IrK2H6 (Fm-3m) / DFT-r2SCAN / volume 15.2 Å³/atom
MgCa2Li2O4 (R-3m) / DFT-HSE06 / computed band-gap energy 5.78 eV
MgCeF6 (R-3) / r2SCAN+U / computed min. direct gap 3.44 eV
ZnCdCs2As2 (P-6m2) / HSEsol / computed min. direct gap 0.37 eV / mass per unit volume 5.13 g/cc
Ga3Co4Mn (Im-3m) / DFT-PBE / volume 11.8 Å³/atom
Ir2BaGe2 (I4/mmm), NM calculation / DFT-r2SCAN / mass per unit volume 10.38 g/cc / E_coh per atom 5.50 eV atom⁻¹ / DOS at EF 0.20 per eV per atom
FeF4 (I4/mmm) / DFT-r2SCAN / enthalpy of formation -2.18 eV atom⁻¹
RbLi3F4 (I-42m) / r2SCANh / magnetic moment per atom 0.00 Bohr magnetons per atom
W2SrO7 (I4/mmm) / DFT-r2SCAN / enthalpy of formation -2.51 eV atom⁻¹
BaMnC2O6 (R-3) / DFT-r2SCAN / magnetic moment per atom 0.00 Bohr magnetons per atom
Mg4KAs3 (R-3m) / r2SCAN+rVV10 / mass per unit volume 3.02 g/cc / energy above the convex hull of competing phases 19 meV/atom / E_coh per atom 2.96 eV atom⁻¹
ZrIBr (R-3m) / r2SCAN+rVV10 / exfoliation energy (E_exf) 17.1 meV/Å²